Simulation summary

compound; case; theory; remark; result
pair of neutral Al and P atoms in vacuum; lowest electronic state found, relative to the separate atoms; scalar-relativistic r²SCAN; not checked against measurements; "interaction energy at a separation of 0.9 Å 75.70 eV; interaction energy at a separation of 1 Å 51.31 eV; interaction energy at a separation of 1.1 Å 35.22 eV; interaction energy at a separation of 1.2 Å 23.96 eV; interaction energy at a separation of 1.3 Å 15.76 eV; interaction energy at a separation of 1.4 Å 9.766 eV"
trimethylaluminum (TMA) adsorbed on clean Ru(10-10); coverage 1.09 per nm², intact; r²SCAN+rVV10; "partly dissociated, with a bond stretched by over 18%; at best metastable, as a reacted form is lower in r2SCAN+rVV10"; "shortest adsorbate–surface Al–Ru distance 2.56 Å; shortest adsorbate–surface C–Ru distance 2.20 Å; maximum change in Al–C bond length upon adsorption 0.352 Å; maximum change in C–H bond length upon adsorption 0.012 Å"